DFT results

When TaNiIrPt in I$\bar{4}$m2, no. 119 is calculated with r2SCAN, the average volume of tantalum atoms by Bader partitioning is 11.7 Å³, the average volume of nickel atoms by Bader partitioning is 10.9 Å³, the average volume of iridium atoms by Bader partitioning is 17.4 Å³ and the average volume of platinum atoms by Bader partitioning is 17.3 Å³.